First-principles data

[PBE0-D3(BJ)/SMD//B3LYP-D4 with 12 explicit outer waters] the aqueous equilibrium [Ga(C4H4O6)(H2O)4]⁺ ⇌ [Ga(C4H3O6)(H2O)3] + H2O + H⁺, ligand, in any protonation state: L-tartrate (remark: the same calculation in ωB97M-V/SMD missed its lab check; the method's mean absolute error on like measurements is 2.2 log units): pKa value at 25 °C = 0.5
[ωB97M-V/SMD//B3LYP-D4 with no outer waters and a literature proton hydration energy] the aqueous equilibrium [Ce(OH)(H2O)7]³⁺ ⇌ [CeO(H2O)6]²⁺ + H2O + H⁺ (remark: this method missed its lab check; the method's mean absolute error on like measurements is 4.1 log units): pKa value at 25 °C = -6.2, standard reaction Gibbs energy at 25 °C = -35.2 kJ/mol
[PBE0-D3(BJ)/SMD//B3LYP-D4 with 12 explicit outer waters] the aqueous equilibrium [Cr(OH)(H2O)5]²⁺ ⇌ [Cr(OH)2(H2O)4]⁺ + H⁺ (remark: the same calculation in ωB97M-V/SMD missed its lab check; the method's mean absolute error on like measurements is 2.2 log units): pKa value at 25 °C = 3.7
[DLPNO-CCSD(T)/CBS//B3LYP-D4 plus ωB97M-V/SMD solvation with no outer waters and a literature proton hydration energy] [VO(O2)(OH)2]⁻ = [VO2(O2)(OH)]²⁻ + H⁺ (aqueous), ligand, in any protonation state: peroxide (remark: the same calculation in ωB97M-V/SMD missed its lab check; the method's mean absolute error on like measurements is 4.4 log units; a large T1 diagnostic): pKa value at 25 °C = 11.4
[PBE0-D3(BJ)/SMD//B3LYP-D4 with 12 explicit outer waters] [Ru(NH3)4(H2O)2]2+ = [Ru(NH3)4(OH)(H2O)]+ + H+ (aqueous) (remark: the same calculation in ωB97M-V/SMD missed its lab check; the method's mean absolute error on like measurements is 2.2 log units): pKa value at 25 °C = 6.6
[PBE0-D3(BJ)/SMD//B3LYP-D4 with no outer waters and a literature proton hydration energy] [Ge(C2H3O2)(OH)4]⁻ + H2O = [Ge(C2H3O2)(OH)5]²⁻ + H⁺ (aqueous), ligand, in any protonation state: acetate (remark: the same calculation in ωB97M-V/SMD missed its lab check; the method's mean absolute error on like measurements is 4.1 log units): pKa value at 25 °C = 21.2
[PBE0-D3(BJ)/SMD//B3LYP-D4 with 12 explicit outer waters] the aqueous equilibrium [YF3(H2O)4] + H2O ⇌ [YF3(OH)(H2O)4]⁻ + H⁺ (remark: the same calculation in ωB97M-V/SMD missed its lab check; the method's mean absolute error on like measurements is 2.2 log units): pKa value at 25 °C = 11.5
[DLPNO-CCSD(T)/CBS//B3LYP-D4 plus ωB97M-V/SMD solvation with no outer waters and a literature proton hydration energy] [Co(H2O)6]³⁺(aq) ⇌ [Co(OH)(H2O)5]²⁺(aq) + H⁺(aq) (remark: the same calculation in ωB97M-V/SMD missed its lab check; the method's mean absolute error on like measurements is 4.4 log units): pKa value at 25 °C = -9.0
[r2SCAN-D4/SMD//B3LYP-D4 with 12 explicit outer waters] protolytic equilibrium [WO(C6H6O7)(OH)2] ⇌ [WO2(C6H6O7)(OH)]⁻ + H⁺ in aqueous medium, ligand, in any protonation state: citrate (remark: the same calculation in ωB97M-V/SMD missed its lab check; the method's mean absolute error on like measurements is 2.6 log units): pKa value at 25 °C = -1.0
[ωB97M-V/SMD//B3LYP-D4 with 12 explicit outer waters] the aqueous equilibrium [CrCl2(H2O)4]⁺ ⇌ [CrCl2(OH)(H2O)3] + H⁺ (remark: this method missed its lab check; the method's mean absolute error on like measurements is 1.6 log units): pKa value at 25 °C = 6.2, standard reaction Gibbs energy at 25 °C = 35.5 kJ/mol
[ωB97M-V/C-PCM//B3LYP-D4 with no outer waters and a literature proton hydration energy] reaction [Cu(CH2N5)(H2O)5]⁺ ⇌ [Cu(CH2N5)(OH)(H2O)3] + H2O + H⁺ in aqueous solution, ligand, in any protonation state: 5-aminotetrazolate (remark: the same calculation in ωB97M-V/SMD missed its lab check): pKa value at 25 °C = 5.3
[ωB97M-V/SMD//B3LYP-D4 with 12 explicit outer waters] the aqueous equilibrium [NbO(C2H3O2)(OH)2(H2O)] + H2O ⇌ [NbO(C2H3O2)(OH)3(H2O)]⁻ + H⁺, ligand, in any protonation state: acetate (remark: this method missed its lab check; the method's mean absolute error on like measurements is 1.6 log units): pKa value at 25 °C = 1.7, standard reaction Gibbs energy at 25 °C = 9.6 kJ/mol
[ωB97M-V/SMD//B3LYP-D4 with no outer waters and a literature proton hydration energy] reaction [VO2(C2H4O2)(H2O)3]⁺ ⇌ [VO(C2H3O2)(OH)2(H2O)] + H2O + H⁺ in aqueous solution, ligand, in any protonation state: acetate (remark: this method missed its lab check; the method's mean absolute error on like measurements is 4.1 log units): pKa value at 25 °C = -7.3, standard reaction Gibbs energy at 25 °C = -41.7 kJ/mol
[ωB97M-V/C-PCM//B3LYP-D4 with no outer waters and a literature proton hydration energy] [WO2(C2H3O2)(OH)2(H2O)]⁻ = [WO2(C2H3O2)(OH)3]²⁻ + H⁺ (aqueous), ligand, in any protonation state: acetate (remark: the same calculation in ωB97M-V/SMD missed its lab check): pKa value at 25 °C = 13.2
[DLPNO-CCSD(T)/CBS//B3LYP-D4 plus ωB97M-V/SMD solvation with no outer waters and a literature proton hydration energy] the aqueous equilibrium [GeCl2(OH)2(H2O)] ⇌ [GeCl2(OH)3]⁻ + H⁺ (remark: the same calculation in ωB97M-V/SMD missed its lab check; the method's mean absolute error on like measurements is 4.4 log units): pKa value at 25 °C = -2.3
[ωB97M-V/SMD//B3LYP-D4 with no outer waters and a literature proton hydration energy] protolytic equilibrium [AsO(OH)3] ⇌ [AsO2(OH)2]⁻ + H⁺ in aqueous medium (remark: this method missed its lab check; the method's mean absolute error on like measurements is 4.1 log units): pKa value at 25 °C = 3.2, standard reaction Gibbs energy at 25 °C = 18.1 kJ/mol
[PBE0-D3(BJ)/SMD//B3LYP-D4 with 12 explicit outer waters] acid dissociation [Zr(C2O4)(OH)2(H2O)3] ⇌ [Zr(C2O4)(OH)3(H2O)]⁻ + H2O + H⁺ in aqueous solution, ligand, in any protonation state: oxalate (remark: the same calculation in ωB97M-V/SMD missed its lab check; the method's mean absolute error on like measurements is 2.2 log units): pKa value at 25 °C = 3.1
[ωB97M-V/SMD//B3LYP-D4 with no outer waters and a literature proton hydration energy] acid dissociation [In(C3H2O4)(H2O)4]⁺ ⇌ [In(C3H2O4)(OH)(H2O)3] + H⁺ in water, ligand, in any protonation state: malonate (remark: this method missed its lab check; the method's mean absolute error on like measurements is 4.1 log units): pKa value at 25 °C = -0.1, standard reaction Gibbs energy at 25 °C = -0.8 kJ/mol
[PBE0-D3(BJ)/SMD//B3LYP-D4 with no outer waters and a literature proton hydration energy] [Au(NH3)3(H2O)]³⁺(aq) ⇌ [Au(NH3)3(OH)]²⁺(aq) + H⁺(aq) (remark: the same calculation in ωB97M-V/SMD missed its lab check; the method's mean absolute error on like measurements is 4.1 log units): pKa value at 25 °C = -9.3
[ωB97M-V/SMD//B3LYP-D4 with 12 explicit outer waters] protolytic equilibrium [Al(C6H5O7)(H2O)3] ⇌ [Al(C6H5O7)(OH)(H2O)2]⁻ + H⁺ in aqueous medium, ligand, in any protonation state: citrate (remark: this method missed its lab check; the method's mean absolute error on like measurements is 1.6 log units): pKa value at 25 °C = 5.4, standard reaction Gibbs energy at 25 °C = 31.1 kJ/mol
[LC-ωPBE-D3(BJ)/SMD//B3LYP-D4 with no outer waters and a literature proton hydration energy] loss of H⁺ and H2O from [Cu(NH3)2(H2O)4]²⁺ to give [Cu(NH3)2(OH)(H2O)2]⁺ in aqueous solution (remark: the same calculation in ωB97M-V/SMD missed its lab check; the method's mean absolute error on like measurements is 4.1 log units): pKa value at 25 °C = 7.6
[ωB97M-V/SMD//B3LYP-D4 with no outer waters and a literature proton hydration energy] H⁺ release from C6H9N3O2 forming C6H8N3O2⁻ in aqueous medium, ligand, in any protonation state: L-histidinate (remark: this method missed its lab check; the method's mean absolute error on like measurements is 3.0 log units): pKa value at 25 °C = 10.0, standard reaction Gibbs energy at 25 °C = 56.9 kJ/mol
[ωB97M-V/SMD//B3LYP-D4 with 12 explicit outer waters plus a DLPNO-CCSD(T) correction found without them] the aqueous equilibrium [In(C2O4)(H2O)4]⁺ ⇌ [In(C2O4)(OH)(H2O)3] + H⁺, ligand, in any protonation state: oxalate (remark: the same calculation in ωB97M-V/SMD missed its lab check; the method's mean absolute error on like measurements is 1.9 log units; a structure keeps a stray imaginary mode): pKa value at 25 °C = 4.6
[PBE0-D3(BJ)/SMD//B3LYP-D4 with no outer waters and a literature proton hydration energy] [Cu(C3H4N2)(H2O)4]2+ = [Cu(C3H4N2)(OH)(H2O)3]+ + H+ (aqueous), ligand, in any protonation state: imidazole (remark: the same calculation in ωB97M-V/SMD missed its lab check; the method's mean absolute error on like measurements is 4.1 log units): pKa value at 25 °C = 6.9